Task: estimate the optB88-vdW//r2SCAN+rVV10 result for the reaction O-H* + MoO2Cl2 → O-MoO2Cl* + HCl at a full inhibitor layer of acetylacetone (enol) (bound by Hacac + OH* → C5H7O2* + H2O; 3.3 per nm²), less one molecule per cell, on a-HfO₂ with a surface OH coverage of 6.7 per nm² (1.19 nm² surface unit cell) (remark: not checked against measurements; one patch of a glass that a learned potential made).
Answer: reaction energy to the fully separated products, referenced to the separated reactants -0.31 eV

Q: What does optB88-vdW//r2SCAN+rVV10 give for the reaction [S]* + Hf(NMe2)4 → NMe2* + [S]Hf(NMe2)3* (Hf(NMe2)4 = tetrakis(dimethylamido)hafnium) at a full inhibitor layer of benzenethiol (bound by PhSH → C6H5* + S* + ½ H2; 1.9 per nm²) on clean (0001) facet of Ru (1.57 nm² surface unit cell) (remark: not checked against measurements)?
A: The reaction energy before product desorption, relative to the separated reactants is 0.40 eV and the reaction energy to the fully separated products, referenced to the separated reactants is 3.48 eV.

Task: estimate the r2SCAN on r2SCAN+rVV10 geometries result for the reaction Si-CH3 + H2O → Si-OH + CH4 of one molecule with one Si-CH3 bond in a-SiC:H with 42 at.% H (modeled as Si₄₀C₄₄H₆₀) (single typical site, bond length 1.88 Å, first shell of target Si: 4 C, of leaving C: 3 H and 1 Si, angles to the bond at C: 106°, 108°, 120°) (remark: the same calculation in r2SCAN+rVV10 missed its lab check on reaction energies; the glass is a bond-switching model).
Answer: net reaction energy (zero at infinitely separated molecule and glass, byproduct evolved as free gas, exothermic negative) -1.35 eV

Task: estimate the RPBE//rev-vdW-DF2 result for CH₃NCH₂(a) → CH₃NCH(a) + H(a) on the Rh(111) facet (remark: not checked against measurements).
Answer: reaction energy E_rxn, non-interacting separate adsorbates -0.23 eV

Q: What does rev-vdW-DF2//r2SCAN+rVV10 give for the reaction O-[C4H12NSi]* + Ru(EtCp)(dmpd) → O-Ru(EtCp)* + [C4H12NSi]dmpd (Ru(EtCp)(dmpd) = (2,4-dimethylpentadienyl)(ethylcyclopentadienyl)ruthenium) at a full inhibitor layer of bis(dimethylamino)dimethylsilane (bound by SiMe2(NMe2)2 + H* → SiC4H12N* + C2H7N; 0.7 per nm²) on methylated amorphous SiO₂ with 2.8 Si-CH₃/nm² and 1.4 OH/nm² (model of SiOCH) (1.45 nm² surface unit cell) (remark: not checked against measurements; one patch of a glass that a learned potential made; the slab may have a lower form)?
A: The reaction energy before product desorption, relative to the separated reactants is 0.92 eV and the reaction energy to the fully separated products, referenced to the separated reactants is 2.77 eV.

Q: What does rev-vdW-DF2 give for the reaction IrCp(CO)2* + H* → Ir(CO)2* + CpH* on Ir(211) (remark: this method puts whole depositions too far uphill; a pose with a barely broken bond is lower)?
A: The reaction energy E_rxn, non-interacting separate adsorbates is -0.50 eV.

Q: What does r2SCAN+rVV10//rev-vdW-DF2 give for H atom transfer from adsorbed (CH₃)₃CNH to the Al-terminated Al₃Ta(110) surface, leaving (CH₃)₃CN* (remark: not checked against measurements)?
A: The reaction energy E_rxn, non-interacting separate adsorbates is 0.40 eV.

Q: What does RPBE//rev-vdW-DF2 give for the bond-breaking step that turns adsorbed CH₃NH into adsorbed CH₃N plus hydrogen adatom on Al/Sc-terminated Al₃Sc(111) (remark: not checked against measurements)?
A: The reaction energy E_rxn, non-interacting separate adsorbates is -0.50 eV.

Q: What does rev-vdW-DF2 give for splitting of chemisorbed CH₃O into adsorbed HCHO and a hydrogen adatom on Si-terminated MoSi₂(112) with the tetragonal structure (remark: not checked against measurements)?
A: The reaction energy E_rxn, non-interacting separate adsorbates is 0.35 eV.

Task: estimate the RPBE//rev-vdW-DF2 result for AlH(CH₃)₂* → Al(CH₃)₂* + H* on the Al-terminated θ-CuAl₂(001) surface (remark: this method puts whole depositions too far uphill).
Answer: reaction energy E_rxn, non-interacting separate adsorbates 0.51 eV

Q: What does r2SCAN+rVV10//rev-vdW-DF2 give for MoO(C₆H₆)(ads) → MoO(ads) + C₆H₆(ads) on Mo(321) (remark: this method puts whole depositions too far uphill)?
A: The reaction energy E_rxn, non-interacting separate adsorbates is 0.21 eV.

Q: What does RPBE//rev-vdW-DF2 give for the reaction H2O* + O* → 2 OH* on Mo/N-terminated β-Mo2N(001) (remark: not checked against measurements)?
A: The reaction energy E_rxn, non-interacting separate adsorbates is -0.25 eV.

Task: estimate the r2SCAN+rVV10 result for the reaction MoCp2H2 → MoC10H10* + H* + H* (in which further bonds part too; MoCp2H2 = bis(cyclopentadienyl)dihydridomolybdenum) on bare W(110) (1.13 nm² cell) (remark: not checked against measurements; other bonds change too; the path is probably at a poor site).
Answer: reaction energy before product desorption, relative to the separated reactants -4.50 eV

Task: estimate the RPBE//rev-vdW-DF2 result for the reaction SiH2OCH(CH2N(CH3)2)(CH3)* → SiHOCH(CH2N(CH3)2)(CH3)* + H* on Ni/Si-terminated NiSi(111) (remark: not checked against measurements; the surface itself rearranges).
Answer: reaction energy E_rxn, non-interacting separate adsorbates -0.42 eV

Q: What does r2SCAN+rVV10//rev-vdW-DF2 give for the bond-breaking step that turns adsorbed CH₂CHN into adsorbed CHCHN plus hydrogen adatom on Al/Ni-terminated NiAl(110) (remark: not checked against measurements)?
A: The reaction energy E_rxn, non-interacting separate adsorbates is 0.07 eV.

Q: What does PBE0-D3(BJ) on r2SCAN+rVV10 geometries give for the reaction B-O + HF → B-F + H-O of one molecule with one B-O bond in BSG (Si₃₀B₈O₇₂, B:Si = 4:15) (B–O scission at a site chosen as representative, 1.36 Å bond, target B bound to 3 O, leaving-group O shared by 1 B and 1 Si with a bridging angle of 143°) (remark: the same calculation in r2SCAN+rVV10 missed its lab check on reaction energies; the glass is a bond-switching model)?
A: The energy change on reaction, starting from the free gas and the gas-free glass (negative when favoured) is -0.15 eV.

Task: estimate the optB88-vdW//rev-vdW-DF2 result for the CH₃NH* → CH₃N* + H* step on the Si-terminated PtSi(011) slab (axes b < a < c) (remark: not checked against measurements; the surface itself rearranges).
Answer: reaction energy E_rxn, non-interacting separate adsorbates 0.61 eV

Task: estimate the ωB97M-V//r2SCAN+rVV10 result for the reaction O-H* + MoO2Cl2 → O-MoO2Cl* + HCl at a full inhibitor layer of (dimethylamino)trimethylsilane (bound by SiMe3(NMe2) + H* → SiC3H9* + C2H7N; 3.0 per nm²) on hydroxylated monoclinic ZrO2(-111), with 4.5 bridging OH per nm² (1.33 nm² cell) (remark: not checked against measurements).
Answer: reaction energy to the fully separated products, referenced to the separated reactants 0.33 eV

Q: What does optB88-vdW//rev-vdW-DF2 give for OCHC(O)O(a) → CHC(O)O(a) + O(a) on the Cu(111) facet (remark: not checked against measurements)?
A: The reaction energy E_rxn, non-interacting separate adsorbates is 1.04 eV.

Q: What does r2SCAN+rVV10//rev-vdW-DF2 give for the reaction Al(N(CH3)2)(Cp)* → Al(N(CH3)2)* + (Cp)* on Al-terminated γ-TiAl(110) (remark: this method puts whole depositions too far uphill; the slab's lower magnetic state isn't used)?
A: The reaction energy E_rxn, non-interacting separate adsorbates is 0.79 eV.

Q: What does optB88-vdW//rev-vdW-DF2 give for the CH₃CH₂CH₂C* → CH₃CH₂CHC* + H* step on ruthenium/silicon-terminated CsCl-type RuSi(110) (remark: not checked against measurements)?
A: The reaction energy E_rxn, non-interacting separate adsorbates is -0.04 eV.

Q: What does r2SCAN+rVV10//rev-vdW-DF2 give for the reaction EtCpH* → (EtCp)* + H* on Si-terminated NiSi2(111) (EtCpH: 1-ethylcyclopentadiene) (remark: not checked against measurements)?
A: The reaction energy E_rxn, non-interacting separate adsorbates is 0.17 eV.

Q: What does RPBE//rev-vdW-DF2 give for the bond-breaking step that turns adsorbed Ti(NH₃)Cl₂ into adsorbed Ti(NH₂)Cl₂ plus hydrogen adatom on N/Ti-terminated TiN(100) (remark: this method puts whole depositions too far uphill)?
A: The reaction energy E_rxn, non-interacting separate adsorbates is -0.16 eV.

Q: What does RPBE//rev-vdW-DF2 give for the bond-breaking step that turns adsorbed CH₃CHCH₂ into adsorbed CH₂CHCH₂ plus hydrogen adatom on Co/Si-terminated CoSi₂(110) (remark: not checked against measurements)?
A: The reaction energy E_rxn, non-interacting separate adsorbates is 0.62 eV.